Calculated properties

PBE+D3(BJ) run on Al2B4N5Sb in Amm2 finished: me* = 0.28 m0
MACE-MPA-0 (machine-learned potential) run on Ta2Mo2Co11Ni in Amm2, biaxial ε∥ = -0.75%, (001) plane finished: E_strained − E_unstrained = 1.762 meV atom⁻¹, average in-plane stress (tensile positive) = -3.201 GPa
PET-OMat-S (machine-learned potential) run on CdZnO2 in P3m1, biaxial ε∥ = -1%, (0001) plane finished: E_strained − E_unstrained = 1.342 meV atom⁻¹, average in-plane stress (tensile positive) = -1.483 GPa
PBEsol run on GaS, sheet finished: theoretical lowest direct bandgap = 2.843 eV